First-principles data

Compound, Space group, Case, Functional, Remark, Result
P on In's site near the interface of Al2O3 on In-terminated InP(001), -, "0.9 Å into the InP from interface 1, the upper cation-terminated (001) face of InP against Al2O3, at a site bonded to 2 O + 2 P", HSE06, one site in one model; a charge may be bound only by the small cell, "total spin magnetization in charge state +1 1 μ_B; shortest bond length of the P atom, to O, charge state +1 1.511 Å; IAO atomic charge of P for the defect in charge state +1 1.47 e; largest local magnetic moment by Hirshfeld analysis, on In, charge state +1 0.38 μ_B"
amorphous phase of In-Ga-Zn-O with 1:1:2 cation stoichiometry, -, nearest metal to an H on metal at interstitial H (charge -1), LAK on r²SCAN geometries, such values missed their lab check; a learned potential made the glass; some sites include a lasting rearrangement of the glass; most sites probably have a lower form, "average magnitude of C_Q(⁷¹Ga) over 9 such Ga sites 17.6 MHz; ⁷¹Ga QCC magnitude (C_Q), min. of 9 sites where the metal is Ga 15.7 MHz; magnitude of the strongest ⁷¹Ga NMR quadrupolar coupling C_Q among 9 such Ga sites 22.4 MHz; 1σ spread in the absolute ⁷¹Ga quadrupole coupling constant C_Q across 9 sites where the atom is Ga 2.2 MHz; mean absolute ⁷¹Ga quadrupolar coupling constant C_Q for the 4 GaO_3H_1 sites 17.2 MHz; mean absolute ⁷¹Ga quadrupolar coupling constant C_Q for the 4 GaO_4H_1 sites 16.9 MHz"
the reaction NH3* + I* → NH2* + HI* on Mo(110) precovered with 6.2 I per nm², -, 1.12 nm² cell, rev-vdW-DF2, "this method missed its lab check on clean surfaces' barriers; the barrier may be too high, as the path starts above the reactants' lowest state", reaction barrier referenced to the separately adsorbed reactants 1.91 eV; reverse Ea relative to isolated adsorbed products 0.36 eV
amorphous phase of In-Ga-Zn-O with 1:3:6 cation stoichiometry, -, "Ga atom (bonded to 4 O; 3.64 Å from the defect) at interstitial H (charge +1; as a hydroxyl; nearest metals Zn at 2.3 Å, Zn at 2.4 Å, Zn at 2.5 Å, Zn at 2.6 Å and In at 2.8 Å)", r2SCAN, "not checked against measurements; a learned potential made the glass; includes a lasting rearrangement of the glass; without the cell's charged background, about 0.2 eV higher per unit of positive charge; with the core hole its sign may differ", initial-state Ga 1s core-level shift (CLS) from the mean Ga binding energy in the defect-free film -0.16 eV; initial-state Ga 1s core-level binding energy shift relative to the same atom in the defect-free structure -0.32 eV
Ga-Zn-O in the amorphous phase (Ga:Zn at. ratio 1:2), -, "O atom (bonded to 1 Ga and 2 Zn; 3.77 Å from the defect) at an O vacancy holding one H (charge +1; as H on metal; the missing O was bonded to 1 Ga and 3 Zn; nearest metals Zn at 1.7 Å, Zn at 2.3 Å, Zn at 2.5 Å, Zn at 2.6 Å and Ga at 3.3 Å)", HSE06 on r²SCAN geometries, such values missed their lab check; a learned potential made the glass; includes a lasting rearrangement of the glass, ¹⁷O quadrupolar coupling constant C_Q 4.82 MHz
alpha-quartz SiO2, P3221, "Sn on Si's site next to a vacancy of Si, net spin 1 μB at charge -1 and 0 μB at charge -2, in a metastable form at charge -2", r2SCAN, the same atoms are lower as another defect; it has rearranged away from the named sites; such energies were too low in their lab check, "vertical emission energy for radiative electron capture at charge state -1 1.80 eV; E_opt (vertical), electron photoionization to the conduction band from charge -2 4.86 eV; vertical luminescence energy for valence-band hole capture, initial defect charge -2 1.75 eV; vertical optical ionization energy, hole to the valence band, initial charge state -1 4.81 eV"
Ru, Fm-3m, "shear plane (111), shear direction [11-2], remaining stresses zero", r2SCAN, this method missed its lab check; in r2SCAN an instability sets in before the peak, ideal shear strength (ISS) taken as the first peak in true stress 23.9 GPa; ratio of ideal shear strength to shear modulus 0.156
vapor-phase ligand metathesis of WF6 with Ga(CH3)3 giving W(CH3)F5 and Ga(CH3)2F, -, -, ωB97M-V//ωB97X-D3(BJ), not checked against measurements, enthalpy of reaction at 298 K 40.8 kJ/mol; ΔG of reaction at 100 °C and 1 bar 28.2 kJ/mol; ΔG of reaction at 200 °C and 1 bar 24.9 kJ/mol; ΔG of reaction at 300 °C and 1 bar 21.5 kJ/mol; ΔG of reaction at 400 °C and 1 bar 18.2 kJ/mol
Rh dissolved interstitially in a-SiCN:H with 21% H, -, "charge q = +1, EF − E_VBM = Eg/2, mean of the per-cell minimum-energy sites", HSE06 on r²SCAN geometries, not checked against measurements; the glass is a bond-switching model; the guest binds to a flaw of the glass in some cells; the glass settled further in some cells, solution energy relative to a free Rh atom -4.31 eV
NiSi, Pnma, "interstitial O atom, alternative low-energy O site with 3 Si neighbours, off-lattice Ni relaxation, 1.17 Å from the closest ideal Ni position", RPBE on rescaled r²SCAN geometries, not checked against measurements, "E − E_ref (no ZPE, ref. = most stable site in r2SCAN, with O adjacent to 1 Si + 3 Ni) -0.08 eV"
AlV2C, P63/mmc, "Y diffusing by the vacancy mechanism, substitutional on the Al site, paired with V_Al", r2SCAN, not checked against measurements; the host rearranges differently round the pair and the lone vacancy; in the lowest pair an atom of V has filled the Al vacancy and left its own site empty, "Eb(solute–vacancy), with Eb > 0 for attraction 0.41 eV"
hexagonal La2O3, -, "Y–O complex (Y_La–O_i), ground-state configuration in each charge state", HSE06, not checked against measurements, "relaxation volume in charge state 0 7.3 Å3; dE_f/dε for biaxial strain in the (001) plane, tension positive, q = 0 -14 meV/%; minimum ∂E_form/∂ε over orientations, uniaxial tension along [100] with lateral relaxation, charge state 0 -37 meV/%; strain derivative of the defect formation energy for uniaxial stress along [100] (tensile strain positive), charge state 0, maximum over defect orientations 23 meV/%"
amorphous phase of In-Ga-Zn-O with 3:1:1 cation stoichiometry, -, "Ga atom (bonded to 4 O; 2.65 Å from the defect) at interstitial H (charge +1; as a hydroxyl; nearest metals In at 2.6 Å, Ga at 2.7 Å, In at 2.7 Å, In at 2.9 Å and In at 3.0 Å)", r2SCAN, such values missed their lab check; a learned potential made the glass, ⁷¹Ga quadrupolar coupling constant C_Q -12.8 MHz; asymmetry parameter of the nuclear quadrupole interaction 0.88
"O-covered Ag(100) at a coverage of 9.0 O atoms/nm², starting from the clean surface", -, "removal of one surface atom as Ag(g), 1.33 nm² supercell", RPBE//r²SCAN+rVV10, "not checked against measurements; a rebuilt layer, which a real surface needn't reach; an upper bound", "ΔE_removal at the most favorable site found, with any ligands drawn from the surface 2.17 eV"
reaction Ir(EtCp)(cod)* + O* → Ir(cod)* + cyclo[C(CH2CH3)(O)CHCHCHCH]* on Ir(211), -, "cod: 1,5-cyclooctadiene", harmonic transition-state theory on rev-vdW-DF2, "this method missed its lab check on barriers; the saddle is only one stage's, and another may be higher; the barrier may be far too high, as the path may not begin at the reactant's lowest pose; DFT didn't follow the whole path", "log10 kb (s⁻¹ per site, unit coverages) at 300 °C -11.3"
the reactant complex of the gas-phase insertion Al(CH3)2Cl + GeH2 → Al(GeH2CH3)(CH3)Cl, -, singlet, ωB97X-D3(BJ), -, Al–C distance (bond broken in the reaction) 1.95 Å; Al–C Mayer BO (bond cleaved in the reaction) 1.09; Al–Ge distance (bond formed in the reaction) 2.46 Å; bond order (Mayer) of the Al–Ge bond formed on going from reactants to products 0.69; Ge–C distance (bond formed in the reaction) 3.73 Å; bond order (Mayer) of the Ge–C bond formed on going from reactants to products 0.00